Calculated properties

We ran DFT (PBE) on Ga (space group Cmce) and found that its N(E) within ~0.2 eV of E_F is 0.225 states/eV per atom.